Relaxed structures from a DFT study of Al on Sc's site in Sc2O3 (Ia-3)

They can include metastable forms and reference structures, such as a clean host or a free molecule. Learned potentials proposed many of the starting structures, and made any amorphous part.

A periodic cell (1 Al, 96 O and 63 Sc atoms, charge -1, net moment 1 μB), relaxed in HSE06:
160
Lattice="9.8337 0 -9.8337 -9.8337 -9.8337 0 -9.8337 0 -9.8337" pbc="T T T"
Sc -4.916 -4.913 -19.661
O -1.382 -1.286 -18.727
O -3.98 -3.527 -18.376
O -6.211 -5.861 -18.28
Sc -11.93 -9.832 -17.206
Sc -2.797 -4.926 -17.199
Sc -9.831 -7.374 -16.85
Sc -4.935 -2.442 -16.858
O -8.539 -8.897 -16.14
O -6.215 -3.975 -16.14
O -3.622 -0.934 -16.137
O -5.856 -8.45 -16.043
O -3.969 -6.315 -16.041
O -0.937 -1.389 -16.04
O -11.22 -8.539 -15.686
O -8.447 -6.212 -15.686
O -3.531 -3.623 -15.69
Sc -2.414 -7.047 -14.76
Sc -7.389 -2.784 -14.763
Sc -7.373 -7.732 -14.748
Sc -9.829 -4.912 -14.748
Sc -4.914 -4.917 -14.749
Sc -2.462 -2.105 -14.749
Sc 0.002 -0.001 -14.748
O -13.375 -8.538 -13.812
O -3.536 -8.54 -13.821
O -6.306 -6.209 -13.811
O -1.385 -3.625 -13.811
O 1.387 -1.295 -13.817
O -8.898 -8.444 -13.469
O -10.777 -6.292 -13.461
O -0.933 -6.298 -13.453
O -5.864 -3.525 -13.458
O -3.977 -1.383 -13.458
O -6.207 -8.897 -13.368
O -3.616 -5.86 -13.365
O -8.547 -3.952 -13.357
O 1.295 -3.979 -13.367
O -1.292 -0.938 -13.36
Sc -4.917 -7.367 -12.636
Sc 0.004 -2.459 -12.642
Sc -12.644 -9.828 -12.288
Sc -2.786 -9.818 -12.319
Sc -11.941 -4.904 -12.292
Sc -7.028 -4.928 -12.276
Sc -2.106 -4.916 -12.293
Sc 2.106 -0.004 -12.291
Sc -0.008 -7.395 -11.951
Sc -9.837 -7.37 -11.941
Sc -4.919 -2.461 -11.941
Sc 4.929 -2.458 -11.948
O -11.127 -8.882 -11.209
O -1.287 -8.898 -11.209
O -8.553 -5.86 -11.217
O 1.291 -5.865 -11.228
O -3.625 -3.974 -11.218
O 3.639 -0.95 -11.235
O -6.216 -0.942 -11.232
O -13.817 -8.447 -11.125
O -3.951 -8.447 -11.139
O -5.855 -6.302 -11.126
O -10.792 -3.501 -11.144
O -0.94 -3.527 -11.121
O -8.898 -1.389 -11.146
O 0.949 -1.386 -11.126
O -8.446 -8.545 -10.815
O -11.234 -6.196 -10.781
O -1.389 -6.212 -10.775
O -6.307 -3.624 -10.771
O 3.533 -3.629 -10.781
O -3.527 -1.289 -10.772
O 6.333 -1.296 -10.801
Sc -19.664 -9.831 -9.833
Sc -14.749 -9.833 -9.833
Sc -9.791 -9.79 -9.783
Sc -12.295 -7.727 -9.826
Sc -2.456 -7.731 -9.833
Sc 2.458 -7.024 -9.84
Sc -9.835 -4.895 -9.844
Sc -4.934 -4.935 -9.841
Sc 0 -4.917 -9.832
Sc -12.294 -2.808 -9.834
Sc -2.455 -2.804 -9.822
Sc -7.372 -2.096 -9.842
Sc 2.464 -2.113 -9.836
Sc 4.938 -0.011 -9.837
Sc -7.448 -7.073 -9.735
O -6.206 -8.541 -8.954
O -16.143 -8.543 -8.894
O -13.366 -6.206 -8.891
O -3.533 -6.212 -8.893
O -8.444 -3.596 -8.897
O 1.392 -3.639 -8.894
O -1.391 -1.289 -8.851
O -10.819 -8.439 -8.517
O -0.925 -8.445 -8.538
O 0.941 -6.311 -8.542
O -8.959 -6.208 -8.532
O -3.978 -3.532 -8.54
O -5.854 -1.388 -8.542
O 3.97 -1.382 -8.549
O 1.29 -0.989 -8.454
O -8.537 -0.929 -8.453
O -13.465 -8.894 -8.433
O -3.596 -8.898 -8.444
O -6.224 -5.865 -8.431
O -11.13 -3.957 -8.446
O -1.291 -3.976 -8.44
Sc -14.746 -7.375 -7.727
Sc -4.918 -7.383 -7.737
Sc -9.832 -2.456 -7.733
Sc 0.007 -2.442 -7.707
Sc -7.1 -9.75 -7.423
Sc -7.746 -4.92 -7.378
Sc -2.814 -4.915 -7.377
Sc 2.105 -4.918 -7.376
Sc -7.016 0 -7.375
Sc -11.904 -9.819 -7.337
Sc -9.716 -7.493 -7.035
Sc -4.909 -2.462 -7.019
O -11.124 -5.875 -6.301
O -1.291 -5.855 -6.302
O -6.208 -3.974 -6.304
O -3.604 -0.94 -6.307
O -5.896 -8.432 -6.217
O -3.974 -6.306 -6.208
O -8.896 -3.54 -6.21
O 0.938 -3.543 -6.209
O -0.846 -1.315 -6.156
O -8.597 -9.075 -6.114
O -8.431 -6.252 -5.856
O -3.52 -3.618 -5.859
O -6.296 -1.294 -5.856
O -11.121 -8.604 -5.752
O 3.539 -1.295 -5.845
Sc -14.745 -9.831 -4.914
Sc -7.413 -7.782 -4.894
Sc -2.463 -7.018 -4.915
Sc -9.843 -4.941 -4.935
Sc -4.922 -4.922 -4.922
Sc -7.376 -2.819 -4.918
Sc -2.423 -2.066 -4.937
Al -0.003 -0.01 -4.899
Sc 4.896 -0.007 -4.935
O 1.297 -1.255 -4.057
O -6.314 -6.22 -3.97
O -1.389 -3.597 -3.985
O -9.002 -8.537 -3.637
O -5.853 -3.529 -3.63
O -3.943 -1.389 -3.633
O -1.241 -0.834 -3.62
O -6.237 -8.9 -3.526
O -3.629 -5.854 -3.53
Sc -0.013 -2.427 -2.853
Sc -4.927 -7.378 -2.817
Sc -7.022 -4.921 -2.461
Sc 2.061 -0.017 -2.488
O -3.629 -3.98 -1.387
O -5.857 -6.308 -1.29
O -8.441 -8.544 -0.959

The perfect supercell (96 O and 64 Sc atoms), relaxed in HSE06:
160
Lattice="9.8337 0 -9.8337 -9.8337 -9.8337 0 -9.8337 0 -9.8337" pbc="T T T"
O -1.388 -1.292 -18.727
O -3.977 -3.529 -18.375
O -6.209 -5.857 -18.28
Sc -2.812 -4.917 -17.209
Sc -2.104 0 -17.209
Sc -9.834 -7.375 -16.855
Sc -4.917 -2.458 -16.855
O -8.541 -8.893 -16.138
O -6.209 -3.977 -16.138
O -3.625 -0.94 -16.138
O -5.857 -8.446 -16.043
O -3.977 -6.305 -16.043
O -0.94 -1.388 -16.043
O -11.221 -8.541 -15.691
O -8.446 -6.209 -15.691
O -3.529 -3.625 -15.691
Sc -7.375 -7.729 -14.751
Sc -2.458 -7.021 -14.751
Sc -4.917 -4.917 -14.751
Sc -7.375 -2.812 -14.751
Sc -2.458 -2.104 -14.751
Sc 0 0 -14.751
O -13.363 -8.541 -13.81
O -3.529 -8.541 -13.81
O -6.305 -6.209 -13.81
O -1.388 -3.625 -13.81
O 1.388 -1.292 -13.81
O -8.893 -8.446 -13.458
O -10.774 -6.305 -13.458
O -0.94 -6.305 -13.458
O -5.857 -3.529 -13.458
O -3.977 -1.388 -13.458
O -6.209 -8.893 -13.363
O -3.625 -5.857 -13.363
O -8.541 -3.977 -13.363
O 1.292 -3.977 -13.363
O -1.292 -0.94 -13.363
Sc -4.917 -7.375 -12.646
Sc 0 -2.458 -12.646
Sc -11.938 -4.917 -12.292
Sc -7.021 -4.917 -12.292
Sc -2.104 -4.917 -12.292
Sc -2.812 0 -12.292
Sc 2.104 0 -12.292
Sc 7.021 0 -12.292
Sc -9.834 -7.375 -11.938
Sc 0 -7.375 -11.938
Sc -4.917 -2.458 -11.938
Sc 4.917 -2.458 -11.938
O -11.126 -8.893 -11.221
O -1.292 -8.893 -11.221
O -8.541 -5.857 -11.221
O 1.292 -5.857 -11.221
O -3.625 -3.977 -11.221
O -6.209 -0.94 -11.221
O 3.625 -0.94 -11.221
O -13.81 -8.446 -11.126
O -3.977 -8.446 -11.126
O -5.857 -6.305 -11.126
O -10.774 -3.529 -11.126
O -0.94 -3.529 -11.126
O -8.893 -1.388 -11.126
O 0.94 -1.388 -11.126
O -8.446 -8.541 -10.774
O -11.221 -6.209 -10.774
O -1.388 -6.209 -10.774
O -6.305 -3.625 -10.774
O 3.529 -3.625 -10.774
O -3.529 -1.292 -10.774
O 6.305 -1.292 -10.774
Sc -12.292 -7.729 -9.834
Sc -2.458 -7.729 -9.834
Sc -7.375 -7.021 -9.834
Sc 2.458 -7.021 -9.834
Sc -9.834 -4.917 -9.834
Sc -4.917 -4.917 -9.834
Sc 0 -4.917 -9.834
Sc -12.292 -2.812 -9.834
Sc -2.458 -2.812 -9.834
Sc -7.375 -2.104 -9.834
Sc 2.458 -2.104 -9.834
Sc -4.917 0 -9.834
Sc 0 0 -9.834
Sc 4.917 0 -9.834
O -16.138 -8.541 -8.893
O -6.305 -8.541 -8.893
O -13.363 -6.209 -8.893
O -3.529 -6.209 -8.893
O -8.446 -3.625 -8.893
O 1.388 -3.625 -8.893
O -1.388 -1.292 -8.893
O -10.774 -8.446 -8.541
O -0.94 -8.446 -8.541
O -8.893 -6.305 -8.541
O 0.94 -6.305 -8.541
O -3.977 -3.529 -8.541
O -5.857 -1.388 -8.541
O 3.977 -1.388 -8.541
O -13.458 -8.893 -8.446
O -3.625 -8.893 -8.446
O -6.209 -5.857 -8.446
O -11.126 -3.977 -8.446
O -1.292 -3.977 -8.446
O -8.541 -0.94 -8.446
O 1.292 -0.94 -8.446
Sc -14.751 -7.375 -7.729
Sc -4.917 -7.375 -7.729
Sc -9.834 -2.458 -7.729
Sc 0 -2.458 -7.729
Sc -7.729 -4.917 -7.375
Sc -2.812 -4.917 -7.375
Sc 2.104 -4.917 -7.375
Sc -7.021 0 -7.375
Sc -2.104 0 -7.375
Sc 2.812 0 -7.375
Sc -9.834 -7.375 -7.021
Sc -4.917 -2.458 -7.021
O -8.541 -8.893 -6.305
O -11.126 -5.857 -6.305
O -1.292 -5.857 -6.305
O -6.209 -3.977 -6.305
O -3.625 -0.94 -6.305
O -5.857 -8.446 -6.209
O -3.977 -6.305 -6.209
O -8.893 -3.529 -6.209
O 0.94 -3.529 -6.209
O -0.94 -1.388 -6.209
O -11.221 -8.541 -5.857
O -8.446 -6.209 -5.857
O -3.529 -3.625 -5.857
O -6.305 -1.292 -5.857
O 3.529 -1.292 -5.857
Sc -7.375 -7.729 -4.917
Sc -2.458 -7.021 -4.917
Sc -9.834 -4.917 -4.917
Sc -4.917 -4.917 -4.917
Sc 0 -4.917 -4.917
Sc -7.375 -2.812 -4.917
Sc -2.458 -2.104 -4.917
Sc -4.917 0 -4.917
Sc 0 0 -4.917
Sc 4.917 0 -4.917
O -6.305 -6.209 -3.977
O -1.388 -3.625 -3.977
O 1.388 -1.292 -3.977
O -8.893 -8.446 -3.625
O -5.857 -3.529 -3.625
O -3.977 -1.388 -3.625
O -6.209 -8.893 -3.529
O -3.625 -5.857 -3.529
O -1.292 -0.94 -3.529
Sc -4.917 -7.375 -2.812
Sc 0 -2.458 -2.812
Sc -7.021 -4.917 -2.458
Sc 2.104 0 -2.458
O -3.625 -3.977 -1.388
O -5.857 -6.305 -1.292
O -8.446 -8.541 -0.94
Sc -4.917 -4.917 0
Sc 0 0 0

A periodic cell (1 Al, 96 O and 63 Sc atoms), relaxed in HSE06:
160
Lattice="9.8337 0 -9.8337 -9.8337 -9.8337 0 -9.8337 0 -9.8337" pbc="T T T"
O -1.398 -1.288 -18.719
O -3.974 -3.518 -18.366
O -6.206 -5.855 -18.277
Sc -11.959 -9.822 -17.189
Sc -2.814 -4.905 -17.212
Sc -9.832 -7.373 -16.856
Sc -4.901 -2.423 -16.812
O -8.54 -8.897 -16.135
O -6.206 -3.943 -16.139
O -5.854 -8.445 -16.044
O -3.976 -6.293 -16.046
O -0.974 -1.388 -16.04
O -3.673 -0.831 -16.046
O -11.211 -8.539 -15.688
O -8.443 -6.206 -15.69
O -3.527 -3.596 -15.687
Sc -7.375 -7.731 -14.75
Sc -2.455 -7.018 -14.754
Sc -4.917 -4.914 -14.751
Sc -0.003 -0.001 -14.751
Sc -7.355 -2.792 -14.738
Sc -2.494 -2.062 -14.734
O -13.456 -8.59 -13.92
O -3.528 -8.541 -13.813
O -6.301 -6.21 -13.814
O -1.4 -3.616 -13.808
O 1.375 -1.295 -13.81
O -8.894 -8.452 -13.458
O -10.782 -6.315 -13.463
O -0.938 -6.308 -13.462
O -5.854 -3.54 -13.456
O -4.086 -1.295 -13.507
O -6.21 -8.896 -13.362
O -3.624 -5.857 -13.368
O -8.538 -3.974 -13.361
O 1.289 -3.979 -13.361
O -1.321 -0.937 -13.361
Sc -4.916 -7.375 -12.648
Sc -0.011 -2.461 -12.648
Sc -12.689 -9.818 -12.328
Sc -11.943 -4.926 -12.295
Sc -7.022 -4.919 -12.289
Sc -2.106 -4.915 -12.294
Sc 2.101 -0.003 -12.289
Sc 7.02 -0.001 -12.292
Sc -4.93 -2.438 -11.959
Sc -9.836 -7.377 -11.94
Sc 0.009 -7.378 -11.943
Sc 4.913 -2.462 -11.935
O -11.135 -8.891 -11.233
O -1.289 -8.894 -11.224
O -13.814 -8.444 -11.155
O -8.54 -5.861 -11.219
O 1.292 -5.859 -11.22
O -3.629 -3.969 -11.231
O -6.212 -0.937 -11.211
O 3.622 -0.941 -11.209
O -3.98 -8.449 -11.127
O -5.857 -6.307 -11.123
O -10.778 -3.532 -11.128
O -0.942 -3.531 -11.125
O -8.891 -1.39 -11.13
O 0.938 -1.39 -11.123
O -8.443 -8.545 -10.772
O -11.22 -6.209 -10.776
O -1.385 -6.211 -10.778
O -6.306 -3.621 -10.777
O 3.527 -3.628 -10.772
O -3.529 -1.289 -10.808
O 6.299 -1.293 -10.774
Sc -12.29 -7.731 -9.845
Sc -2.455 -7.729 -9.836
Sc -7.372 -7.026 -9.824
Sc 2.461 -7.023 -9.836
Sc -9.832 -4.915 -9.836
Sc -4.917 -4.917 -9.834
Sc -0.002 -4.919 -9.832
Sc -12.294 -2.811 -9.832
Sc -2.461 -2.808 -9.843
Sc -7.378 -2.105 -9.832
Sc 2.456 -2.103 -9.822
Sc -4.916 0 -9.837
Sc 0 0 -9.834
Sc 4.916 0 -9.831
O -16.133 -8.541 -8.894
O -6.305 -8.545 -8.86
O -13.36 -6.206 -8.896
O -3.527 -6.213 -8.891
O -8.449 -3.623 -8.89
O 1.387 -3.625 -8.892
O -1.391 -1.289 -8.896
O -13.455 -8.893 -8.459
O -3.622 -8.897 -8.457
O -10.772 -8.444 -8.545
O -0.943 -8.444 -8.538
O -8.891 -6.303 -8.542
O 0.944 -6.302 -8.54
O -3.977 -3.527 -8.545
O -5.854 -1.385 -8.541
O 3.981 -1.39 -8.513
O -6.205 -5.865 -8.436
O -11.125 -3.975 -8.447
O -1.294 -3.973 -8.449
O -8.544 -0.94 -8.443
O 1.301 -0.943 -8.434
Sc -14.747 -7.372 -7.732
Sc -4.904 -7.396 -7.709
Sc -9.843 -2.456 -7.725
Sc 0.002 -2.457 -7.728
Sc -11.935 -9.831 -7.379
Sc -7.728 -4.919 -7.374
Sc -2.812 -4.915 -7.378
Sc 2.109 -4.908 -7.372
Sc -7.02 0 -7.375
Sc 2.856 -0.016 -7.34
Sc -9.822 -7.373 -7.02
Sc -4.917 -2.459 -7.02
O -8.512 -8.897 -6.307
O -11.123 -5.855 -6.307
O -1.296 -5.86 -6.306
O -6.21 -3.977 -6.3
O -3.624 -0.938 -6.306
O -5.748 -8.539 -6.161
O -3.98 -6.294 -6.212
O -8.896 -3.526 -6.206
O 0.948 -3.519 -6.205
O -0.94 -1.383 -6.21
O -11.209 -8.539 -5.858
O -8.434 -6.218 -5.86
O -3.532 -3.624 -5.854
O -6.306 -1.293 -5.854
O 3.622 -1.244 -5.748
Sc -7.34 -7.772 -4.933
Sc -2.479 -7.042 -4.929
Sc -9.834 -4.917 -4.917
Sc -4.917 -4.92 -4.917
Sc 0 -4.917 -4.917
Sc -7.379 -2.816 -4.914
Sc -2.458 -2.103 -4.917
Sc -4.917 0 -4.917
Sc 0.003 0 -4.917
Al 4.917 0 -4.917
O -6.306 -6.238 -3.981
O -1.39 -3.628 -3.977
O 1.377 -1.295 -3.98
O -6.16 -9.003 -3.622
O -8.86 -8.446 -3.628
O -5.858 -3.541 -3.622
O -3.979 -1.389 -3.624
O -3.628 -5.89 -3.529
O -1.293 -0.937 -3.532
Sc -4.933 -7.411 -2.856
Sc -0.001 -2.461 -2.812
Sc -7.02 -4.929 -2.456
Sc 2.125 -0.013 -2.479
O -3.628 -3.979 -1.391
O -5.86 -6.316 -1.302
O -8.436 -8.546 -0.948
Sc -4.917 -4.917 0
Sc 0 0 0

A periodic cell (1 Al, 96 O and 63 Sc atoms, charge +1, net moment 1 μB), relaxed in HSE06:
160
Lattice="9.8337 0 -9.8337 -9.8337 -9.8337 0 -9.8337 0 -9.8337" pbc="T T T"
O -1.386 -1.294 -18.724
O -3.976 -3.532 -18.377
O -6.207 -5.867 -18.283
Sc -2.804 -4.915 -17.204
Sc -2.11 -0.002 -17.216
Sc -9.841 -7.372 -16.855
Sc -4.917 -2.46 -16.857
O -8.556 -8.894 -16.133
O -6.209 -3.973 -16.14
O -3.622 -0.937 -16.133
O -5.869 -8.443 -16.039
O -3.975 -6.304 -16.037
O -0.936 -1.389 -16.033
O -11.249 -8.55 -15.677
O -8.451 -6.207 -15.691
O -3.527 -3.624 -15.694
Sc -9.839 -9.828 -14.75
Sc -2.449 -2.122 -14.771
Sc -4.923 -9.831 -14.743
Sc -7.381 -7.722 -14.745
Sc -2.457 -7.022 -14.747
Sc -4.917 -4.917 -14.75
Sc -7.375 -2.809 -14.75
Sc -4.9 -0.028 -14.727
O -3.533 -8.539 -13.811
O -6.305 -6.199 -13.811
O -1.375 -3.624 -13.813
O 1.37 -1.293 -13.812
O -13.249 -8.632 -13.528
O -8.911 -8.448 -13.458
O -10.778 -6.296 -13.458
O -0.939 -6.302 -13.458
O -5.843 -3.503 -13.464
O -3.894 -1.366 -13.451
O -6.222 -8.888 -13.356
O -3.625 -5.85 -13.354
O -8.538 -3.97 -13.365
O 1.298 -3.98 -13.361
O -1.321 -0.928 -13.32
Sc -4.92 -7.372 -12.644
Sc 0.003 -2.471 -12.646
Al -2.679 -0.146 -12.403
Sc -11.942 -4.91 -12.292
Sc -7.023 -4.912 -12.291
Sc -2.105 -4.911 -12.295
Sc 2.089 -0.001 -12.293
Sc 7.019 0.001 -12.29
Sc -9.877 -7.388 -11.952
Sc -4.902 -2.426 -11.971
Sc 0.001 -7.375 -11.939
Sc 4.914 -2.46 -11.939
O -11.344 -8.945 -11.296
O -1.292 -8.891 -11.219
O -8.551 -5.873 -11.24
O 1.307 -5.862 -11.217
O -3.62 -3.91 -11.23
O -6.19 -0.932 -11.213
O 3.611 -0.945 -11.221
O -3.981 -8.446 -11.126
O -5.861 -6.297 -11.126
O -10.775 -3.534 -11.129
O -0.937 -3.527 -11.125
O -8.885 -1.386 -11.128
O 0.927 -1.395 -11.13
O -13.976 -8.211 -10.992
O -3.436 -1.105 -10.929
O -8.528 -8.551 -10.779
O -11.215 -6.222 -10.769
O -1.388 -6.204 -10.778
O -6.298 -3.613 -10.786
O 3.528 -3.641 -10.775
O 6.298 -1.295 -10.773
Sc -2.443 -2.784 -9.852
Sc -0.039 -0.036 -9.853
Sc -12.251 -7.707 -9.78
Sc -2.461 -7.727 -9.837
Sc -7.39 -7.028 -9.843
Sc 2.456 -7.034 -9.827
Sc -14.743 -4.915 -9.826
Sc -9.826 -4.915 -9.841
Sc -4.921 -4.901 -9.84
Sc 0.002 -4.92 -9.834
Sc -12.29 -2.812 -9.834
Sc -7.38 -2.109 -9.842
Sc 2.452 -2.108 -9.832
Sc -4.925 -0.043 -9.79
Sc 4.913 -0.001 -9.838
Sc 9.833 0 -9.833
O -16.126 -8.557 -8.894
O -6.319 -8.544 -8.898
O -13.355 -6.211 -8.879
O -3.532 -6.199 -8.896
O -8.443 -3.626 -8.9
O 1.386 -3.627 -8.89
O -1.408 -1.294 -8.883
O -10.761 -8.452 -8.562
O -3.965 -3.5 -8.56
O -3.629 -8.893 -8.452
O -0.944 -8.446 -8.537
O -8.893 -6.305 -8.548
O 0.939 -6.31 -8.54
O -6.21 -5.855 -8.458
O -1.299 -3.97 -8.461
O -5.844 -1.391 -8.545
O 3.966 -1.392 -8.536
O 1.274 -0.935 -8.461
O -13.452 -8.9 -8.44
O -11.122 -3.978 -8.449
O -8.536 -0.944 -8.446
Sc -14.75 -7.378 -7.719
Sc -4.916 -7.375 -7.734
Sc -9.83 -2.461 -7.729
Sc -0.001 -2.462 -7.725
Sc -7.725 -4.919 -7.383
Sc -2.807 -4.92 -7.382
Sc 2.107 -4.919 -7.375
Sc -7.032 0 -7.364
Sc -2.106 -0.003 -7.357
Sc 2.816 -0.001 -7.377
Sc -9.823 -7.376 -7.023
Sc -4.909 -2.46 -7.017
O -8.532 -8.897 -6.305
O -11.12 -5.861 -6.306
O -1.299 -5.864 -6.291
O -6.204 -3.975 -6.312
O -3.626 -0.939 -6.298
O -5.828 -8.459 -6.2
O -3.967 -6.33 -6.197
O -8.889 -3.533 -6.211
O 0.94 -3.528 -6.21
O -0.94 -1.388 -6.205
O -11.215 -8.539 -5.863
O -8.441 -6.216 -5.866
O -3.526 -3.628 -5.868
O -6.308 -1.292 -5.861
O 3.552 -1.287 -5.834
Sc -7.375 -7.739 -4.93
Sc -2.438 -7.038 -4.888
Sc -9.828 -4.925 -4.922
Sc -4.912 -4.91 -4.935
Sc 0.002 -4.91 -4.918
Sc -7.376 -2.811 -4.923
Sc -2.458 -2.103 -4.911
Sc 0.002 -0.001 -4.912
O -6.309 -6.203 -3.988
O -1.391 -3.624 -3.973
O 1.392 -1.288 -3.975
O -8.883 -8.445 -3.624
O -3.626 -5.865 -3.551
O -5.856 -3.53 -3.63
O -3.98 -1.387 -3.622
O -6.193 -8.893 -3.545
O -1.292 -0.938 -3.528
Sc -4.938 -7.343 -2.874
Sc 0.002 -2.455 -2.813
Sc -7.723 -9.829 -2.458
Sc -7.026 -4.911 -2.467
O -3.626 -3.983 -1.389
O -5.83 -6.342 -1.294
O -8.445 -8.545 -0.938

A periodic cell (1 Al, 96 O and 63 Sc atoms), relaxed in HSE06:
160
Lattice="9.8337 0 -9.8337 -9.8337 -9.8337 0 -9.8337 0 -9.8337" pbc="T T T"
O -1.387 -1.295 -18.718
O -3.975 -3.53 -18.373
O -6.208 -5.861 -18.28
Sc -2.814 -4.916 -17.21
Sc -2.106 0 -17.208
Sc -9.834 -7.375 -16.857
Sc -4.914 -2.453 -16.849
O -8.55 -8.897 -16.131
O -6.208 -3.972 -16.14
O -3.624 -0.932 -16.127
O -5.86 -8.446 -16.048
O -3.976 -6.303 -16.046
O -0.947 -1.385 -16.014
O -11.228 -8.537 -15.703
O -8.445 -6.208 -15.693
O -3.531 -3.615 -15.683
Sc -7.38 -7.73 -14.753
Sc -2.458 -7.019 -14.753
Sc -4.915 -4.914 -14.752
Sc 4.914 0 -14.751
Sc -14.725 -9.825 -14.723
Sc -9.87 -9.815 -14.727
Sc -0.002 -4.91 -14.748
Sc -7.369 -2.806 -14.75
Sc -2.476 -2.077 -14.722
O -3.531 -8.54 -13.813
O -6.304 -6.205 -13.811
O -1.393 -3.606 -13.804
O 1.345 -1.286 -13.809
O -13.255 -8.599 -13.704
O -8.899 -8.441 -13.457
O -10.771 -6.299 -13.462
O -0.94 -6.3 -13.459
O -5.84 -3.514 -13.462
O -6.217 -8.894 -13.363
O -3.624 -5.857 -13.363
O -8.535 -3.97 -13.363
O 1.286 -3.968 -13.356
O -3.956 -1.314 -13.416
O -1.388 -0.881 -13.291
Sc -4.92 -7.374 -12.648
Sc -0.032 -2.44 -12.639
Sc -11.938 -4.917 -12.294
Sc -7.02 -4.913 -12.29
Sc -2.105 -4.916 -12.291
Al -2.79 0 -12.293
Sc 2.091 0.001 -12.293
Sc 7.019 0 -12.293
Sc -4.891 -2.435 -11.955
Sc -9.866 -7.392 -11.947
Sc 0.003 -7.376 -11.938
Sc 4.913 -2.459 -11.937
O -11.222 -8.952 -11.295
O -1.292 -8.895 -11.222
O -13.79 -8.518 -11.169
O -8.548 -5.865 -11.229
O 1.299 -5.863 -11.222
O -3.623 -3.963 -11.225
O -6.195 -0.947 -11.223
O 3.617 -0.939 -11.222
O -3.978 -8.446 -11.127
O -5.86 -6.305 -11.127
O -10.774 -3.533 -11.127
O -0.937 -3.534 -11.124
O -8.886 -1.388 -11.128
O 0.934 -1.392 -11.128
O -3.421 -1.234 -10.881
O -8.489 -8.547 -10.777
O -11.227 -6.227 -10.781
O -1.387 -6.21 -10.775
O -6.3 -3.623 -10.777
O 3.529 -3.628 -10.774
O 6.302 -1.292 -10.772
Sc -12.31 -7.756 -9.864
Sc -2.452 -2.793 -9.855
Sc -4.891 -0.008 -9.862
Sc -0.036 -0.018 -9.858
Sc -2.459 -7.73 -9.834
Sc -7.386 -7.025 -9.84
Sc 2.465 -7.027 -9.835
Sc -14.749 -4.919 -9.833
Sc -9.835 -4.922 -9.837
Sc -4.917 -4.909 -9.836
Sc 0.002 -4.919 -9.832
Sc -12.292 -2.814 -9.832
Sc -7.368 -2.109 -9.835
Sc 2.454 -2.103 -9.832
Sc -9.832 -0.002 -9.834
Sc 4.914 0.001 -9.834
O -16.124 -8.549 -8.908
O -6.311 -8.542 -8.896
O -13.364 -6.218 -8.903
O -3.529 -6.206 -8.892
O -8.45 -3.625 -8.893
O 1.389 -3.625 -8.893
O -1.394 -1.296 -8.882
O -10.78 -8.448 -8.571
O -3.97 -3.516 -8.552
O -13.458 -8.901 -8.459
O -0.94 -8.448 -8.545
O -8.894 -6.305 -8.545
O 0.944 -6.307 -8.543
O -6.212 -5.856 -8.45
O -1.29 -3.976 -8.45
O -5.847 -1.391 -8.548
O 3.974 -1.387 -8.538
O 1.284 -0.936 -8.455
O -3.626 -8.895 -8.447
O -11.126 -3.978 -8.447
O -8.54 -0.943 -8.445
Sc -14.748 -7.38 -7.737
Sc -4.917 -7.373 -7.73
Sc -9.835 -2.457 -7.721
Sc 0.001 -2.458 -7.728
Sc -7.02 -9.832 -7.372
Sc -7.729 -4.917 -7.376
Sc -2.806 -4.916 -7.376
Sc 2.107 -4.917 -7.376
Sc -7.02 0 -7.38
Sc -2.106 0.001 -7.377
Sc -9.836 -7.376 -7.031
Sc -4.917 -2.46 -7.022
O -8.54 -8.89 -6.307
O -11.126 -5.855 -6.305
O -1.29 -5.857 -6.301
O -6.212 -3.977 -6.302
O -3.626 -0.938 -6.304
O -5.847 -8.442 -6.203
O -3.971 -6.317 -6.2
O -8.894 -3.527 -6.207
O 0.944 -3.525 -6.209
O -0.94 -1.385 -6.207
O -11.221 -8.538 -5.867
O -8.45 -6.208 -5.859
O -3.529 -3.627 -5.86
O -6.311 -1.291 -5.856
O 3.543 -1.284 -5.843
Sc -9.832 -9.831 -4.918
Sc -7.368 -7.724 -4.917
Sc -2.452 -7.039 -4.896
Sc -4.917 -4.923 -4.915
Sc 0.002 -4.914 -4.92
Sc -7.386 -2.808 -4.912
Sc -2.459 -2.103 -4.917
O -6.3 -6.21 -3.974
O -1.387 -3.623 -3.976
O 1.389 -1.287 -3.977
O -8.886 -8.445 -3.624
O -5.86 -3.528 -3.625
O -3.978 -1.387 -3.624
O -6.195 -8.885 -3.529
O -3.623 -5.87 -3.527
O -1.292 -0.938 -3.53
Sc -4.89 -7.398 -2.797
Sc 0.003 -2.457 -2.813
Sc -7.02 -4.92 -2.462
Sc 2.113 0.001 -2.459
O -3.624 -3.976 -1.389
O -5.84 -6.318 -1.29
O -8.444 -8.546 -0.941
